Relaxed structures from a DFT study of these cases:
- a 2-atom Ir cluster on fluorinated α-Al2O3(0001), with 15.3 bridging F per nm²
- a single Ir adatom on fluorinated α-Al2O3(0001), with 15.3 bridging F per nm²
- a 3-atom Ir cluster on fluorinated α-Al2O3(0001), with 15.3 bridging F per nm²
- a 4-atom Ir cluster on fluorinated α-Al2O3(0001), with 15.3 bridging F per nm²
- a 5-atom Ir cluster on fluorinated α-Al2O3(0001), with 15.3 bridging F per nm²
- a 6-atom Ir cluster on fluorinated α-Al2O3(0001), with 15.3 bridging F per nm²

They can include metastable forms and reference structures, such as a clean host or a free molecule. Learned potentials proposed many of the starting structures, and made any amorphous part.

A slab (Al42F42Ir5O42, net moment 7 μB), relaxed in r2SCAN+rVV10 with the first 28 atoms held:
131
Lattice="12.5758 0 0 -6.2879 10.891 0 0 0 24.8" pbc="T T F"
F 10.911 0.64 2
F 1.388 1.123 2
F 3.873 1.349 2
F 6.419 2.195 2
F 9.472 2.679 2
F -0.618 2.905 2
F 1.928 3.751 2
F 4.981 4.235 2
F 7.466 4.461 2
F -2.564 5.307 2
F 0.489 5.791 2
F 2.975 6.017 2
F 5.521 6.863 2
F -4.002 7.347 2
F -1.516 7.573 2
F 1.03 8.419 2
F 4.082 8.903 2
F 6.568 9.129 2
F -3.462 9.975 2
F -0.409 10.458 2
F 2.077 10.684 2
Al 5.39 1.037 2.824
Al 0.899 2.593 2.824
Al 8.984 4.149 2.824
Al 4.492 5.705 2.824
Al 0.001 7.261 2.824
Al -4.49 8.817 2.824
Al 3.594 10.373 2.824
Al 2.696 0.518 3.152
Al 10.779 2.074 3.152
Al 6.289 3.631 3.152
Al 1.798 5.187 3.152
Al -2.694 6.743 3.153
Al 5.39 8.298 3.153
Al 0.899 9.854 3.153
O 4.28 0.076 4.066
O 6.778 0.556 4.066
O 9.606 0.923 4.067
O -0.212 1.632 4.066
O 2.286 2.111 4.066
O 5.114 2.48 4.065
O 7.872 3.189 4.064
O 10.37 3.668 4.064
O 0.622 4.036 4.065
O 3.382 4.744 4.066
O 5.879 5.225 4.066
O 8.705 5.592 4.065
O -1.109 6.299 4.067
O 1.388 6.777 4.069
O 4.215 7.148 4.066
O 6.974 7.857 4.066
O -3.103 8.335 4.065
O -0.276 8.702 4.066
O 2.483 9.412 4.067
O 4.981 9.892 4.068
O -4.767 10.26 4.066
Al 0.002 0 4.882
Al 8.084 1.557 4.882
Al 3.596 3.11 4.879
Al -0.899 4.666 4.877
Al 7.186 6.226 4.883
Al 2.696 7.78 4.883
Al -1.795 9.335 4.883
Al 5.392 1.036 5.427
Al 0.899 2.593 5.422
Al 8.978 4.152 5.423
Al 4.496 5.706 5.425
Al 0 7.26 5.429
Al -4.492 8.817 5.426
Al 3.594 10.372 5.429
O 8.361 0.111 6.242
O 11.191 0.488 6.249
O 1.112 0.963 6.243
O 3.871 1.669 6.238
O 6.697 2.038 6.242
O 9.189 2.516 6.231
O -0.626 3.225 6.235
O 2.205 3.593 6.239
O 4.707 4.073 6.242
O 7.462 4.782 6.241
O -2.288 5.156 6.234
O 2.974 6.336 6.239
O 5.798 6.709 6.242
O 8.296 7.187 6.241
O -1.521 7.892 6.24
O 1.308 8.258 6.244
O 3.806 8.741 6.244
O 6.564 9.451 6.243
O -3.184 9.817 6.24
O -0.683 10.295 6.241
O 0.215 5.623 6.252
Al 10.765 2.081 7.142
Al 1.807 5.186 7.148
Al 2.7 0.515 7.158
Al 6.292 3.631 7.166
Al -2.7 6.749 7.165
Al 5.388 8.3 7.167
Al 0.899 9.852 7.166
Al 0.005 0 7.479
Al 8.084 1.553 7.481
Al 3.602 3.112 7.476
Al -0.921 4.675 7.472
Al 7.184 6.226 7.481
Al 2.692 7.775 7.484
Al -1.794 9.335 7.48
F 7.057 0.399 8.312
F 9.609 1.238 8.298
F -0.463 1.503 8.31
F 2.569 1.955 8.301
F 5.112 2.797 8.31
F 7.605 3.025 8.308
F -1.965 3.515 8.273
F 0.605 4.305 8.306
F 3.097 4.575 8.308
F 6.157 5.068 8.311
F 8.701 5.913 8.309
F -1.383 6.144 8.305
F 1.658 6.607 8.304
F 4.208 7.467 8.313
F 6.7 7.697 8.309
F -2.831 8.185 8.307
F -0.28 9.02 8.311
F 2.207 9.242 8.314
F 5.261 9.745 8.314
F -4.771 10.582 8.31
F -2.281 10.805 8.307
Ir 0.491 2.838 10.341
Ir -0.792 4.661 11.757
Ir 10.89 2.511 11.852
Ir 1.332 3.844 12.393
Ir 0.424 1.654 12.473

A slab (Al42F42Ir5O42, net moment 7 μB), relaxed in r2SCAN+rVV10 with the first 28 atoms held:
131
Lattice="12.5758 0 0 -6.2879 10.891 0 0 0 24.8" pbc="T T F"
F 10.911 0.64 2
F 1.388 1.123 2
F 3.873 1.349 2
F 6.419 2.195 2
F 9.472 2.679 2
F -0.618 2.905 2
F 1.928 3.751 2
F 4.981 4.235 2
F 7.466 4.461 2
F -2.564 5.307 2
F 0.489 5.791 2
F 2.975 6.017 2
F 5.521 6.863 2
F -4.002 7.347 2
F -1.516 7.573 2
F 1.03 8.419 2
F 4.082 8.903 2
F 6.568 9.129 2
F -3.462 9.975 2
F -0.409 10.458 2
F 2.077 10.684 2
Al 5.39 1.037 2.824
Al 0.899 2.593 2.824
Al 8.984 4.149 2.824
Al 4.492 5.705 2.824
Al 0.001 7.261 2.824
Al -4.49 8.817 2.824
Al 3.594 10.373 2.824
Al 2.696 0.518 3.153
Al 10.78 2.075 3.154
Al 6.289 3.631 3.154
Al 1.797 5.188 3.153
Al -2.694 6.742 3.153
Al 5.39 8.298 3.153
Al 0.899 9.854 3.154
O 4.278 0.077 4.069
O 6.778 0.556 4.067
O 9.605 0.924 4.067
O -0.211 1.632 4.066
O 2.288 2.112 4.066
O 5.112 2.479 4.068
O 7.873 3.188 4.066
O 10.372 3.668 4.066
O 0.623 4.036 4.067
O 3.381 4.745 4.065
O 5.88 5.224 4.066
O 8.707 5.591 4.066
O -1.11 6.3 4.066
O 1.388 6.78 4.066
O 4.216 7.148 4.066
O 6.975 7.855 4.066
O -3.103 8.335 4.065
O -0.276 8.704 4.066
O 2.483 9.412 4.066
O 4.982 9.891 4.066
O -4.768 10.259 4.065
Al 0 0 4.88
Al 8.085 1.556 4.883
Al 3.592 3.114 4.878
Al -0.898 4.669 4.883
Al 7.188 6.222 4.883
Al 2.696 7.78 4.883
Al -1.795 9.333 4.882
Al 5.391 1.038 5.429
Al 0.899 2.596 5.423
Al 8.985 4.15 5.426
Al 4.494 5.708 5.425
Al 0.001 7.262 5.428
Al -4.494 8.81 5.423
Al 3.594 10.372 5.427
O 8.362 0.113 6.242
O 11.191 0.483 6.242
O 1.115 0.962 6.239
O 6.699 2.038 6.242
O 9.198 2.517 6.241
O -0.621 3.225 6.24
O 2.209 3.593 6.242
O 4.711 4.073 6.237
O 7.465 4.781 6.241
O -2.284 5.15 6.242
O 0.214 5.628 6.242
O 2.972 6.34 6.237
O 5.8 6.706 6.242
O 8.3 7.184 6.242
O -1.518 7.893 6.244
O 1.307 8.264 6.242
O 3.808 8.741 6.242
O 6.566 9.448 6.242
O -3.184 9.812 6.235
O -0.686 10.297 6.244
O 3.865 1.67 6.253
Al 2.695 0.5 7.133
Al 10.779 2.078 7.16
Al 6.297 3.63 7.164
Al 1.798 5.192 7.159
Al -2.693 6.743 7.165
Al 5.389 8.296 7.166
Al 0.9 9.855 7.166
Al 8.088 1.555 7.481
Al 3.61 3.133 7.473
Al -0.898 4.668 7.48
Al 7.188 6.224 7.481
Al 2.695 7.78 7.481
Al -1.794 9.337 7.483
Al 6.285 10.887 7.477
F 7.057 0.402 8.311
F 9.607 1.241 8.307
F -0.473 1.476 8.305
F 2.536 1.975 8.312
F 5.113 2.79 8.303
F 7.605 3.025 8.31
F -1.925 3.511 8.309
F 0.624 4.337 8.301
F 3.121 4.603 8.288
F 6.158 5.066 8.308
F 8.704 5.91 8.31
F -1.38 6.138 8.31
F 1.659 6.624 8.306
F 4.21 7.463 8.31
F 6.702 7.693 8.31
F -2.826 8.184 8.31
F -0.281 9.025 8.314
F 2.21 9.249 8.311
F 5.26 9.736 8.311
F -4.767 10.585 8.302
F -2.292 10.816 8.298
Ir 1.732 2.197 10.525
Ir 3.826 3.366 11.649
Ir 1.787 4.475 11.87
Ir 2.876 1.388 12.531
Ir 0.811 2.518 12.759

A slab (Al42F42Ir5O42, net moment 7 μB), relaxed in PBEsol with the first 28 atoms held:
131
Lattice="12.5758 0 0 -6.2879 10.891 0 0 0 24.8" pbc="T T F"
F 10.911 0.64 2
F 1.388 1.123 2
F 3.873 1.349 2
F 6.419 2.195 2
F 9.472 2.679 2
F -0.618 2.905 2
F 1.928 3.751 2
F 4.981 4.235 2
F 7.466 4.461 2
F -2.564 5.307 2
F 0.489 5.791 2
F 2.975 6.017 2
F 5.521 6.863 2
F -4.002 7.347 2
F -1.516 7.573 2
F 1.03 8.419 2
F 4.082 8.903 2
F 6.568 9.129 2
F -3.462 9.975 2
F -0.409 10.458 2
F 2.077 10.684 2
Al 5.39 1.037 2.824
Al 0.899 2.593 2.824
Al 8.984 4.149 2.824
Al 4.492 5.705 2.824
Al 0.001 7.261 2.824
Al -4.49 8.817 2.824
Al 3.594 10.373 2.824
Al 2.696 0.519 3.168
Al 10.78 2.075 3.167
Al 6.289 3.631 3.167
Al 1.797 5.186 3.168
Al -2.694 6.742 3.167
Al 5.391 8.298 3.167
Al 0.899 9.854 3.168
O 4.28 0.077 4.08
O 6.777 0.556 4.08
O 9.606 0.923 4.08
O -0.211 1.633 4.08
O 2.285 2.111 4.08
O 5.114 2.478 4.08
O 7.873 3.189 4.079
O 10.37 3.668 4.08
O 0.622 4.034 4.08
O 3.382 4.745 4.079
O 5.879 5.224 4.08
O 8.707 5.591 4.079
O -1.109 6.301 4.08
O 1.387 6.779 4.079
O 4.216 7.147 4.079
O 6.976 7.857 4.08
O -3.104 8.336 4.079
O -0.275 8.702 4.08
O 2.484 9.412 4.08
O 4.98 9.892 4.08
O -4.767 10.258 4.08
Al 0.001 0 4.902
Al 8.085 1.557 4.903
Al 3.593 3.113 4.904
Al -0.898 4.669 4.908
Al 7.187 6.224 4.904
Al 2.696 7.778 4.903
Al -1.795 9.334 4.903
Al 5.39 1.038 5.439
Al 0.899 2.594 5.439
Al 8.984 4.15 5.439
Al 4.493 5.704 5.439
Al 0.001 7.26 5.44
Al -4.49 8.816 5.439
Al 3.593 10.372 5.439
O 8.36 0.113 6.265
O 11.19 0.484 6.266
O 1.113 0.96 6.266
O 3.869 1.669 6.265
O 6.698 2.039 6.264
O 9.196 2.515 6.262
O -0.622 3.224 6.266
O 2.209 3.595 6.263
O 4.707 4.071 6.264
O 7.462 4.781 6.264
O -2.284 5.15 6.264
O 0.214 5.627 6.264
O 2.971 6.337 6.263
O 5.801 6.707 6.264
O 8.299 7.183 6.264
O -1.521 7.894 6.264
O 1.308 8.263 6.264
O 3.808 8.739 6.265
O 6.564 9.448 6.264
O -3.183 9.82 6.264
O -0.684 10.295 6.265
Al 2.696 0.52 7.19
Al 10.778 2.076 7.186
Al 6.289 3.631 7.191
Al 1.798 5.186 7.191
Al -2.693 6.741 7.192
Al 5.391 8.297 7.191
Al 0.9 9.854 7.19
Al 8.084 1.556 7.506
Al 3.595 3.113 7.507
Al -0.897 4.668 7.515
Al 7.188 6.223 7.506
Al 2.696 7.779 7.506
Al -1.797 9.336 7.504
Al -6.287 10.89 7.504
F 9.602 1.239 8.349
F 7.6 3.027 8.349
F -1.936 3.509 8.345
F 0.624 4.344 8.344
F 3.112 4.584 8.348
F 6.155 5.068 8.35
F -1.381 6.145 8.345
F 1.665 6.624 8.349
F 7.054 0.4 8.351
F -0.485 1.467 8.359
F 2.563 1.957 8.351
F 5.111 2.796 8.35
F 8.703 5.909 8.35
F 4.213 7.465 8.351
F 6.702 7.695 8.35
F -2.828 8.183 8.352
F -0.281 9.022 8.354
F 2.21 9.25 8.352
F 5.259 9.736 8.352
F -4.771 10.578 8.353
F -2.282 10.806 8.352
Ir -0.466 3.072 11.557
Ir 0.094 7.15 11.812
Ir -2.208 6.781 12.038
Ir 0.564 5.001 12.414
Ir -1.864 4.61 12.649

A slab (Al42F42Ir5O42, net moment 7 μB), relaxed in rev-vdW-DF2 with the first 28 atoms held:
131
Lattice="12.5758 0 0 -6.2879 10.891 0 0 0 24.8" pbc="T T F"
F 10.911 0.64 2
F 1.388 1.123 2
F 3.873 1.349 2
F 6.419 2.195 2
F 9.472 2.679 2
F -0.618 2.905 2
F 1.928 3.751 2
F 4.981 4.235 2
F 7.466 4.461 2
F -2.564 5.307 2
F 0.489 5.791 2
F 2.975 6.017 2
F 5.521 6.863 2
F -4.002 7.347 2
F -1.516 7.573 2
F 1.03 8.419 2
F 4.082 8.903 2
F 6.568 9.129 2
F -3.462 9.975 2
F -0.409 10.458 2
F 2.077 10.684 2
Al 5.39 1.037 2.824
Al 0.899 2.593 2.824
Al 8.984 4.149 2.824
Al 4.492 5.705 2.824
Al 0.001 7.261 2.824
Al -4.49 8.817 2.824
Al 3.594 10.373 2.824
Al 2.696 0.519 3.176
Al 10.78 2.075 3.176
Al 6.289 3.631 3.176
Al 1.797 5.186 3.176
Al -2.694 6.742 3.176
Al 5.391 8.298 3.176
Al 0.899 9.854 3.176
O 4.279 0.076 4.091
O 6.778 0.555 4.09
O 9.605 0.924 4.09
O -0.212 1.632 4.09
O 2.287 2.111 4.09
O 5.113 2.48 4.091
O 7.872 3.188 4.09
O 10.371 3.667 4.089
O 0.622 4.035 4.089
O 3.382 4.744 4.089
O 5.88 5.224 4.09
O 8.706 5.592 4.089
O -1.11 6.301 4.089
O 1.389 6.779 4.089
O 4.216 7.148 4.09
O 6.974 7.856 4.09
O -3.103 8.335 4.09
O -0.275 8.704 4.09
O 2.483 9.412 4.091
O 4.981 9.891 4.091
O -4.767 10.259 4.091
Al 0.001 0 4.916
Al 8.085 1.556 4.918
Al 3.593 3.113 4.919
Al -0.898 4.669 4.919
Al 7.187 6.224 4.918
Al 2.696 7.778 4.917
Al -1.795 9.335 4.917
Al 5.39 1.038 5.458
Al 0.9 2.594 5.456
Al 8.983 4.15 5.456
Al 4.494 5.704 5.457
Al 0.001 7.26 5.457
Al -4.49 8.817 5.457
Al 3.593 10.372 5.457
O 8.359 0.111 6.287
O 11.189 0.486 6.287
O 1.114 0.96 6.288
O 3.868 1.667 6.288
O 6.697 2.04 6.287
O 9.196 2.514 6.282
O -0.623 3.222 6.284
O 2.209 3.596 6.283
O 4.709 4.071 6.286
O 7.461 4.779 6.286
O -2.285 5.152 6.281
O 0.217 5.627 6.281
O 2.971 6.336 6.283
O 5.8 6.709 6.287
O 8.301 7.184 6.286
O -1.522 7.894 6.285
O 1.307 8.265 6.286
O 3.81 8.74 6.287
O 6.563 9.447 6.287
O -3.185 9.822 6.287
O -0.682 10.295 6.288
Al 2.696 0.52 7.217
Al 10.776 2.077 7.207
Al 6.289 3.631 7.218
Al 1.798 5.186 7.213
Al -2.693 6.741 7.214
Al 5.391 8.297 7.217
Al 0.899 9.854 7.216
Al 0.001 -0.001 7.534
Al 8.084 1.556 7.538
Al 3.595 3.114 7.538
Al -0.897 4.668 7.54
Al 7.189 6.223 7.538
Al 2.696 7.779 7.535
Al -1.797 9.336 7.534
F 7.042 0.404 8.382
F 9.605 1.227 8.378
F -0.475 1.479 8.386
F 2.549 1.963 8.382
F 5.113 2.783 8.381
F 7.612 3.035 8.38
F -1.954 3.517 8.365
F 0.627 4.33 8.364
F 3.121 4.594 8.377
F 6.145 5.073 8.381
F 8.708 5.895 8.378
F -1.367 6.154 8.364
F 1.652 6.628 8.374
F 4.214 7.452 8.381
F 6.714 7.703 8.381
F -2.84 8.186 8.381
F -0.28 9.008 8.384
F 2.219 9.256 8.383
F 5.246 9.742 8.382
F -4.771 10.566 8.384
F -2.273 10.813 8.383
Ir -0.386 3.022 11.359
Ir 0.141 7.145 11.507
Ir -2.177 6.761 11.734
Ir 0.634 4.998 12.173
Ir -1.82 4.589 12.406

A slab (Al42F42Ir5O42, net moment 7 μB), relaxed in PBEsol with the first 28 atoms held:
131
Lattice="12.5758 0 0 -6.2879 10.891 0 0 0 24.8" pbc="T T F"
F 10.911 0.64 2
F 1.388 1.123 2
F 3.873 1.349 2
F 6.419 2.195 2
F 9.472 2.679 2
F -0.618 2.905 2
F 1.928 3.751 2
F 4.981 4.235 2
F 7.466 4.461 2
F -2.564 5.307 2
F 0.489 5.791 2
F 2.975 6.017 2
F 5.521 6.863 2
F -4.002 7.347 2
F -1.516 7.573 2
F 1.03 8.419 2
F 4.082 8.903 2
F 6.568 9.129 2
F -3.462 9.975 2
F -0.409 10.458 2
F 2.077 10.684 2
Al 5.39 1.037 2.824
Al 0.899 2.593 2.824
Al 8.984 4.149 2.824
Al 4.492 5.705 2.824
Al 0.001 7.261 2.824
Al -4.49 8.817 2.824
Al 3.594 10.373 2.824
Al 2.696 0.518 3.168
Al 10.78 2.074 3.167
Al 6.289 3.63 3.167
Al 1.797 5.186 3.167
Al -2.694 6.743 3.168
Al 5.391 8.299 3.167
Al 0.899 9.854 3.168
O 4.28 0.077 4.079
O 6.776 0.556 4.079
O 9.605 0.923 4.079
O -0.212 1.634 4.081
O 2.285 2.113 4.08
O 5.114 2.479 4.078
O 7.873 3.189 4.079
O 10.37 3.667 4.08
O 0.622 4.035 4.081
O 3.382 4.745 4.079
O 5.879 5.224 4.079
O 8.707 5.59 4.079
O -1.107 6.299 4.082
O 1.387 6.777 4.083
O 4.216 7.146 4.078
O 6.976 7.857 4.079
O -3.103 8.335 4.079
O -0.275 8.701 4.079
O 2.484 9.413 4.079
O 4.98 9.892 4.079
O -4.768 10.259 4.079
Al 0 -0.001 4.905
Al 8.085 1.556 4.904
Al 3.595 3.111 4.902
Al -0.9 4.665 4.903
Al 7.188 6.225 4.904
Al 2.697 7.782 4.904
Al -1.795 9.335 4.904
Al 5.391 1.037 5.439
Al 0.898 2.591 5.438
Al 8.98 4.148 5.438
Al 4.497 5.705 5.436
Al 0.001 7.259 5.442
Al -4.492 8.817 5.439
Al 3.593 10.373 5.44
O 8.359 0.113 6.263
O 11.19 0.484 6.264
O 1.113 0.96 6.263
O 3.867 1.67 6.262
O 6.698 2.04 6.263
O 9.197 2.515 6.262
O -0.62 3.228 6.271
O 2.203 3.597 6.266
O 4.704 4.072 6.264
O 7.461 4.781 6.264
O -2.287 5.155 6.26
O 0.216 5.62 6.281
O 2.976 6.339 6.258
O 5.8 6.708 6.263
O 8.297 7.184 6.263
O -1.521 7.892 6.264
O 1.309 8.261 6.265
O 3.807 8.739 6.264
O 6.563 9.449 6.264
O -3.182 9.818 6.262
O -0.684 10.294 6.263
Al 2.695 0.515 7.189
Al 10.776 2.071 7.191
Al 6.29 3.631 7.192
Al 1.813 5.195 7.17
Al -2.698 6.748 7.192
Al 5.39 8.299 7.192
Al 0.898 9.854 7.192
Al 0.001 0 7.51
Al 8.084 1.555 7.509
Al 3.599 3.108 7.506
Al -0.92 4.672 7.506
Al 7.186 6.224 7.508
Al 2.696 7.782 7.509
Al -1.796 9.337 7.509
F 7.051 0.4 8.349
F 9.602 1.236 8.347
F -0.482 1.479 8.346
F 2.557 1.958 8.344
F 5.113 2.796 8.349
F 7.602 3.028 8.348
F -1.944 3.512 8.342
F 3.099 4.581 8.346
F 6.154 5.068 8.349
F 8.704 5.909 8.347
F -1.383 6.144 8.347
F 1.66 6.613 8.338
F 4.212 7.462 8.348
F 6.702 7.696 8.349
F -2.831 8.183 8.348
F -0.279 9.019 8.349
F 5.255 9.736 8.349
F -4.769 10.573 8.346
F -2.28 10.811 8.346
F 0.613 4.337 8.382
F 2.208 9.25 8.352
Ir 0.85 3.621 10.648
Ir -1.075 3.218 12.264
Ir -0.199 5.384 12.255
Ir 1.058 2.35 12.738
Ir 1.937 4.536 12.71

A slab (Al42F42Ir5O42, net moment 7 μB), relaxed in rev-vdW-DF2 with the first 28 atoms held:
131
Lattice="12.5758 0 0 -6.2879 10.891 0 0 0 24.8" pbc="T T F"
F 10.911 0.64 2
F 1.388 1.123 2
F 3.873 1.349 2
F 6.419 2.195 2
F 9.472 2.679 2
F -0.618 2.905 2
F 1.928 3.751 2
F 4.981 4.235 2
F 7.466 4.461 2
F -2.564 5.307 2
F 0.489 5.791 2
F 2.975 6.017 2
F 5.521 6.863 2
F -4.002 7.347 2
F -1.516 7.573 2
F 1.03 8.419 2
F 4.082 8.903 2
F 6.568 9.129 2
F -3.462 9.975 2
F -0.409 10.458 2
F 2.077 10.684 2
Al 5.39 1.037 2.824
Al 0.899 2.593 2.824
Al 8.984 4.149 2.824
Al 4.492 5.705 2.824
Al 0.001 7.261 2.824
Al -4.49 8.817 2.824
Al 3.594 10.373 2.824
Al 2.696 0.518 3.176
Al 10.779 2.074 3.176
Al 6.289 3.631 3.176
Al 1.798 5.186 3.176
Al -2.694 6.743 3.176
Al 5.39 8.298 3.176
Al 0.899 9.854 3.177
O 4.28 0.076 4.09
O 6.778 0.556 4.09
O 9.606 0.924 4.091
O -0.212 1.632 4.09
O 2.286 2.111 4.09
O 5.114 2.48 4.089
O 7.871 3.189 4.088
O 10.37 3.667 4.087
O 0.622 4.036 4.089
O 3.381 4.743 4.09
O 5.88 5.224 4.09
O 8.706 5.592 4.089
O -1.109 6.299 4.091
O 1.388 6.778 4.092
O 4.215 7.148 4.09
O 6.974 7.857 4.09
O -3.103 8.335 4.09
O -0.275 8.703 4.09
O 2.483 9.411 4.091
O 4.981 9.892 4.092
O -4.767 10.26 4.09
Al 0.002 0 4.918
Al 8.084 1.557 4.919
Al 3.595 3.111 4.917
Al -0.899 4.666 4.914
Al 7.186 6.225 4.92
Al 2.696 7.78 4.92
Al -1.795 9.335 4.919
Al 5.392 1.036 5.458
Al 0.899 2.593 5.454
Al 8.979 4.152 5.454
Al 4.495 5.705 5.456
Al 0 7.259 5.46
Al -4.491 8.817 5.457
Al 3.593 10.372 5.459
O 8.359 0.11 6.287
O 11.191 0.489 6.292
O 1.114 0.961 6.286
O 3.869 1.668 6.284
O 6.697 2.04 6.287
O 9.193 2.515 6.276
O -0.626 3.225 6.279
O 2.205 3.595 6.284
O 4.708 4.072 6.287
O 7.46 4.781 6.285
O -2.288 5.157 6.28
O 0.217 5.622 6.294
O 2.973 6.335 6.285
O 5.799 6.709 6.287
O 8.299 7.185 6.285
O -1.522 7.892 6.286
O 1.308 8.261 6.288
O 3.808 8.739 6.288
O 6.561 9.449 6.286
O -3.183 9.82 6.284
O -0.682 10.294 6.286
Al 2.698 0.516 7.212
Al 10.767 2.08 7.197
Al 6.292 3.631 7.218
Al 1.806 5.186 7.203
Al -2.698 6.748 7.217
Al 5.388 8.299 7.22
Al 0.899 9.852 7.219
Al 8.085 1.553 7.541
Al 3.601 3.112 7.536
Al -0.917 4.674 7.532
Al 7.185 6.225 7.54
Al 2.692 7.776 7.543
Al -1.795 9.336 7.54
Al -6.284 10.889 7.539
F -1.97 3.518 8.349
F 7.042 0.403 8.382
F 9.613 1.224 8.368
F -0.454 1.506 8.378
F 2.55 1.962 8.372
F 5.116 2.782 8.38
F 7.615 3.035 8.378
F 0.609 4.298 8.377
F 3.11 4.587 8.377
F 6.142 5.073 8.379
F 8.706 5.896 8.377
F -1.372 6.152 8.375
F 1.645 6.613 8.374
F 4.212 7.45 8.381
F 6.71 7.706 8.38
F -2.842 8.188 8.379
F -0.277 9.005 8.38
F 2.218 9.254 8.383
F 5.243 9.748 8.381
F -4.767 10.566 8.379
F -2.269 10.818 8.376
Ir 0.528 2.849 10.55
Ir 10.952 2.506 12.037
Ir -0.727 4.68 11.978
Ir 1.397 3.844 12.639
Ir 0.484 1.635 12.699

A slab (Al42F42Ir6O42), relaxed in r2SCAN+rVV10 with the first 28 atoms held:
132
Lattice="12.5758 0 0 -6.2879 10.891 0 0 0 24.8" pbc="T T F"
F 10.911 0.64 2
F 1.388 1.123 2
F 3.873 1.349 2
F 6.419 2.195 2
F 9.472 2.679 2
F -0.618 2.905 2
F 1.928 3.751 2
F 4.981 4.235 2
F 7.466 4.461 2
F -2.564 5.307 2
F 0.489 5.791 2
F 2.975 6.017 2
F 5.521 6.863 2
F -4.002 7.347 2
F -1.516 7.573 2
F 1.03 8.419 2
F 4.082 8.903 2
F 6.568 9.129 2
F -3.462 9.975 2
F -0.409 10.458 2
F 2.077 10.684 2
Al 5.39 1.037 2.824
Al 0.899 2.593 2.824
Al 8.984 4.149 2.824
Al 4.492 5.705 2.824
Al 0.001 7.261 2.824
Al -4.49 8.817 2.824
Al 3.594 10.373 2.824
Al 2.696 0.519 3.151
Al 10.78 2.075 3.15
Al 6.289 3.63 3.151
Al 1.798 5.186 3.151
Al -2.694 6.742 3.15
Al 5.391 8.299 3.15
Al 0.899 9.854 3.151
O 4.281 0.076 4.064
O 6.779 0.556 4.064
O 9.605 0.924 4.066
O -0.213 1.633 4.064
O 2.286 2.113 4.065
O 5.115 2.48 4.064
O 7.874 3.188 4.066
O 10.371 3.668 4.066
O 0.621 4.036 4.065
O 3.382 4.744 4.066
O 5.88 5.224 4.065
O 8.707 5.591 4.066
O -1.11 6.3 4.066
O 1.388 6.78 4.065
O 4.216 7.147 4.065
O 6.975 7.855 4.065
O -3.103 8.334 4.064
O -0.277 8.702 4.065
O 2.484 9.412 4.066
O 4.981 9.892 4.065
O -4.768 10.258 4.064
Al 0.001 0.001 4.88
Al 8.085 1.556 4.881
Al 3.595 3.111 4.884
Al -0.897 4.668 4.879
Al 7.187 6.223 4.879
Al 2.696 7.779 4.879
Al -1.797 9.335 4.882
Al 5.391 1.038 5.424
Al 0.9 2.594 5.424
Al 8.983 4.148 5.424
Al 4.492 5.704 5.425
Al 0 7.263 5.424
Al -4.492 8.816 5.423
Al 3.594 10.373 5.425
O 8.363 0.113 6.241
O 11.188 0.482 6.243
O 1.108 0.959 6.234
O 3.87 1.673 6.231
O 6.7 2.038 6.24
O 9.199 2.518 6.242
O -0.62 3.225 6.244
O 2.205 3.598 6.24
O 4.706 4.074 6.243
O 7.463 4.78 6.242
O -2.285 5.149 6.242
O 0.214 5.629 6.242
O 2.972 6.339 6.239
O 5.799 6.705 6.242
O 8.299 7.184 6.241
O -1.519 7.892 6.243
O 1.308 8.262 6.24
O 3.808 8.741 6.241
O 6.563 9.445 6.239
O -3.183 9.815 6.234
O -0.681 10.294 6.238
Al 2.694 0.519 7.152
Al 10.78 2.074 7.162
Al 6.289 3.629 7.161
Al 1.798 5.188 7.155
Al -2.693 6.743 7.159
Al 5.391 8.299 7.163
Al 0.899 9.855 7.161
Al 8.084 1.556 7.476
Al 3.594 3.108 7.484
Al -0.898 4.668 7.473
Al 7.187 6.223 7.474
Al 2.696 7.781 7.473
Al -1.797 9.343 7.479
Al -6.285 10.889 7.476
F 7.056 0.4 8.31
F 9.6 1.245 8.312
F -0.486 1.467 8.314
F 2.542 1.955 8.277
F 5.116 2.793 8.303
F 7.602 3.026 8.31
F -1.919 3.512 8.317
F 0.618 4.359 8.316
F 3.11 4.592 8.304
F 6.158 5.068 8.313
F 8.702 5.912 8.312
F -1.384 6.135 8.312
F 1.667 6.625 8.309
F 4.209 7.464 8.31
F 6.702 7.69 8.313
F -2.823 8.178 8.31
F -0.28 9.017 8.309
F 2.209 9.247 8.311
F 5.26 9.735 8.311
F -4.769 10.568 8.294
F -2.273 10.829 8.277
Ir 1.19 2.488 11.195
Ir 3.322 3.351 11.294
Ir -3.451 9.315 11.281
Ir -1.294 10.202 11.412
Ir 1.979 0.44 12.031
Ir 4.115 1.318 12.148
